Calculated properties

PET-MAD-S 1.6 (machine-learned potential) run on CaIn₂Po₄ (space group I422, tetragonal) finished: volume per atom = 36.2 A^3/atom
r2SCAN run on Y₅ScRh₃Pd₃ (space group Imm2, orthorhombic) finished: formation energy per atom = -0.90 eV/atom
r2SCAN run on Ti₉Zn₃CN₂ (space group P3̄m1, trigonal) finished: volume per atom = 13.9 A^3/atom
AM05 run on Zr2PtRu3Si4 (space group P-4m2) finished: mean density of states in a window of roughly ±0.2 eV centred on E_F = 0.636 states/eV per atom
HSE06 run on Ga₅AlAs₂Sb₄ (space group C2, monoclinic) finished: calculated band gap E_g = 0.99 eV
LDA run on PZO (space group P4mm, tetragonal) finished: electron effective mass m* = 0.31 m_e
TPSS run on Bi₂RuFeO₆ (space group C2/m, monoclinic) (remark: doubtful: it includes the strain energy of another functional's geometry) finished: formation energy per atom = -0.98 eV/atom
r2SCAN run on Tl2MnSiTe4 (space group I-42m) finished: largest local spin magnetic moment μ_spin = 4.503 Bohr magnetons
vdW-DF run on SrCaIrRh₃ (space group R3m, rhombohedral), +2% equibiaxial strain in (112̄0) finished: mean density of states in a window of roughly ±0.2 eV centred on E_F = 1.080 states/eV per atom
PBEsol run on YSc2InC (space group P4/mmm) finished: C33 = 217.5 GPa, C44 = 68.77 GPa, Poisson's ratio (Voigt–Reuss–Hill average) = 0.183, polycrystalline longitudinal sound velocity = 6.280 km/s, transverse sound velocity v_t of the polycrystalline aggregate = 3.913 km/s, elastic Debye temperature θ_D = 473.8 K
r²SCAN+D3(BJ) run on C₈H₁₈N₂Te₄ (space group C2/m, monoclinic), -0.75% equibiaxial strain in (100) finished: distance from hydrogen to the furthest atom in its first coordination sphere = 1.096 Å
HISS run on C₁₄H₈Se₂ (space group Pbca, orthorhombic), 4 GPa finished: calculated smallest direct gap = 3.039 eV, hole conductivity effective mass (directional harmonic mean) = 0.918 m_e
HSE06+D3(BJ) run on C₂N₂S (space group Pbca, orthorhombic) finished: calculated band gap E_g = 4.93 eV
MS0 run on Mg₂STe (space group Cm, monoclinic) finished: volume per atom = 27.9 A^3/atom
MS0 run on RbMoBr₆ (space group R3̄m, rhombohedral) finished: magnetic moment = 0.12 μB/atom
r2SCAN run on Ta6InBi (space group Pm-3) finished: mean density of states in a window of roughly ±0.2 eV centred on E_F = 1.105 states/eV per atom